First-principles data

compound, symmetry, system, method, remark, result
LaLuCu2O2Te2, P4mm, -, r2SCAN meta-GGA, -, atomic volume 19.2 Å3/atom
Ta5Ru, C2/m, -, PET-OMat-S (machine-learned potential), -, incompressibility 212 GPa
RhZrAs, No. 216, -, DFT-LDA, -, ΔE_f -1.06 eV/atom
MnPb₂I₆, No. 162, -, HISS, -, computed energy gap 3.41 eV
Zn₆MgSe₇, No. 160, -, r2SCAN meta-GGA, -, lowest optical phonon frequency at Γ (imaginary shown as negative) 26.83 1/cm; Tr(κ_L)/3 at 300 K 13.30 W/mK; basal-plane (⊥ c) lattice thermal conductivity at T = 300 K 14.11 W/mK; Tr(κ_L)/3 at 300 K with zero isotopic mass variance 14.02 W/mK
IrCoCu₂S₄, No. 6, -, HSE06 hybrid DFT, doubtful, ΔE_f -0.48 eV/atom
BiScS₃, No. 161, -, PET-OMAD-S (machine-learned potential), without LO-TO splitting, highest optical phonon frequency at Γ 330 1/cm
NaSrBa₂, No. 47, -, DFT (PBEsol), without LO-TO splitting, highest optical phonon frequency at Γ 109 1/cm
orthorhombic KCN, No. 59, +4.5% shear strain between [001] and [100], r2SCAN+D3(BJ), without LO-TO splitting, highest optical phonon frequency at Γ 2145 1/cm
Al7P2As2Sb3, I-4m2, -, PET-MAD-S 1.6 (machine-learned potential), -, atomic volume 24.9 Å3/atom
ordered YInSe₂.₅S₀.₅, No. 8, -, HSE06+D3(BJ), -, atomic volume 26.9 Å3/atom
LaRh2NiB, P4/mmm, -, optB88-vdW, -, electronic density of states near the Fermi level (within about 0.4 eV) 0.268 states/eV per atom
ZnCaTe₂, No. 162, -, DFT (PBEsol), doubtful: the cell and its end members may not have kept one structure, formation energy referenced to the P63/mmc phases of CaTe and ZnTe 91.39 meV/atom
Li₂Ca₂SbBi, No. 187, -, rVV10, -, atomic volume 25.6 Å3/atom
Ti3S2Se4, P-3m1, on the lattice of Ge3S2Se4, r2SCAN+rVV10, -, mean NN distance 2.518 Å; average distance from the Ti site to its 6 nearest neighbors 2.518 Å
NiCoIrTa, No. 119, -, PBEsol+SOC, -, electronic density of states near the Fermi level (within about 0.2 eV) 1.151 states/eV per atom; highest spin magnetic moment among all atomic sites 0.794 Bohr magnetons; maximum absolute site-resolved orbital moment m_orb 0.085 Bohr magnetons
Pt₅Mg, No. 65, -, r2SCAN meta-GGA, -, electronic density of states near the Fermi level (within about 0.2 eV) 0.782 states/eV per atom
Ir₁₀CrTa, No. 12, -, r2SCAN meta-GGA, -, ΔE_f -0.29 eV/atom
SnPd₇, No. 225, -, SOGGA, without LO-TO splitting, highest optical phonon frequency at Γ 233 1/cm
SbNS₂Cl₆, No. 71, -, HSE06+D3, -, lowest optical phonon frequency at Γ (imaginary shown as negative) 12.29 1/cm
Mo3ZrSe8, P-3m1, -, r2SCAN+rVV10, -, electronic density of states near the Fermi level (within about 0.4 eV) 0.553 states/eV per atom
Pb2MnO3, Immm, -, HSEsol, not the ground state, electronic density of states near the Fermi level (within about 0.2 eV) 0.133 states/eV per atom; spin polarization near the Fermi level 11.44 %; highest spin magnetic moment among all atomic sites 3.391 Bohr magnetons
Al₂FeMn, No. 123, +1% biaxial strain in the (100) plane, DFT-LDA, -, electronic density of states near the Fermi level (within about 0.2 eV) 0.893 states/eV per atom; average Fermi velocity 2.570 10⁵ m/s; spin polarization near the Fermi level -44.48 %; highest spin magnetic moment among all atomic sites 2.026 Bohr magnetons
zinc-blende BeS, -, -1% biaxial strain in the (110) plane, DFT (PBEsol), without LO-TO splitting, highest optical phonon frequency at Γ 592 1/cm
GaCsAsH, No. 156, -, HSE06 hybrid DFT, -, computed energy gap 1.68 eV
In₂STe₂, No. 8, -, r2SCAN-L, -, atomic volume 33.9 Å3/atom
W₂Ti₃, No. 166, -, SevenNet-0 (machine-learned potential), -, atomic volume 16.2 Å3/atom
InSbGeTe₄, No. 160, +1% biaxial strain in the (0001) plane, HSE06 hybrid DFT, -, computed energy gap 0.49 eV
Au₅Mn, No. 189, +6.75% shear strain between [0001] and [1-100], r2SCAN meta-GGA, -, mean NN distance 2.827 Å; shortest Mn–neighbor distance in the first coordination shell 2.808 Å; longest Mn–neighbour distance in the first coordination sphere 3.002 Å
Zn₃BeS₄, No. 121, -, DD-r2SCANH+SOC, -, computed direct band gap 4.600 eV
Bi₂O₂Se, No. 139, "+1% uniaxial strain along [100], other dimensions held", GAM, doubtful: the gap is so narrow that the bands may be crossed or inverted, computed direct band gap 0.912 eV
Zn₅MgS₄Se₂, No. 156, -1% biaxial strain in the (0001) plane, MACE-MPA-0 (machine-learned potential), -, E_strained − E_unstrained 1.719 meV/atom; mean biaxial stress (tension positive) -1.276 GPa